When monoclinic O12TaTi5 (C2/m, no. 12) is calculated with HSE06 hybrid DFT (remark: doubtful: the average over energy may be far from the value at the Fermi level itself, and can even change the other way), the density of states within about 0.4 eV of the Fermi level is 0.372 states/eV per atom.

When a neutral hafnium vacancy defect in rhombohedral C3Hf2OZr2 (R-3m, no. 166) (supercell of 32 atoms) is calculated with r2SCAN+SOC, the density of states within about 0.4 eV of the Fermi level is 0.165 states/eV per atom.

We ran optB88-vdW on monoclinic Ba2GePt6Sn (C2/m, no. 12) and found that its density of states within about 0.4 eV of the Fermi level is 0.339 states/eV per atom.

We ran r2SCAN+rVV10 on Al substituting for Si (site 1 of 2) in Ca3Ni4Si4N3 (I4/mmm) (25% Al) and found that its density of states within about 0.4 eV of the Fermi level is 0.257 states/eV per atom.

When In3As2Sb (P-3m1) is calculated with MS-PBEl, the density of states within about 0.4 eV of the Fermi level is 0.475 states/eV per atom.

When a lithium atom occupying a magnesium lattice site (12-fold site) in hexagonal Mg2Rh (P-62m, no. 189) (on 1 of 18 sublattice sites) is calculated with DFT-LDA, the density of states within about 0.4 eV of the Fermi level is 0.359 states/eV per atom.

We ran DFT (PBEsol) on neutral antisite gallium on the palladium sublattice (9-fold site) in monoclinic Ga4Pd4Y3 (C2/m, no. 12) (supercell of 33 atoms) (remark: doubtful: the average over energy may be far from the value at the Fermi level itself, and can even change the other way) and found that its density of states within about 0.4 eV of the Fermi level is 0.548 states/eV per atom.

We ran OFR2 on a sodium atom occupying a calcium lattice site in orthorhombic AuCaSr2 (Cmcm, no. 63) (on 1 of 6 sublattice sites) and found that its density of states within about 0.4 eV of the Fermi level is 0.897 states/eV per atom.